Computed values

formula & system & functional & remark & result \\
\hline
bare molybdenum(110) & reaction MoCl5 → MoCl4* + Cl* at a full inhibitor layer of butanoic acid (bound by nPrCOOH → C4H7O* + O* + ½ H2; 3.9 per nm²), less one molecule per cell,, 1.54 nm² slab cell, gas phase at 10 Pa & transition-state theory on r2SCAN+rVV10 & not checked against measurements; other bonds change too; with estimated vibrations & log10(k_rev/s⁻¹) at 400 °C 8.8; log10 of the reactive sticking probability at 400 °C 0.0 \\
amorphous HfO2 with 6.7×10¹⁴ OH/cm² & reaction O-H* + Hf(OtBu)4 → O-Hf(OtBu)3* + tBuOH (Hf(OtBu)4 = tetrakis(tert-butoxo)hafnium) at a full inhibitor layer of acetylacetone (enol) (bound by Hacac + OH* → C5H7O2* + H2O; 3.3 per nm²), less one molecule per cell,, 1.19 nm² slab cell, gas phase at 10 Pa & transition-state theory on optB88-vdW//r2SCAN+rVV10 & not checked against measurements; a surface atom is drawn up, over an unknown barrier; an unconfirmed saddle; one patch of a glass that a learned potential made; with estimated vibrations & log10(k_rev/s⁻¹) at 250 °C 9.8; log10 of the reactive sticking probability at 250 °C -17.6 \\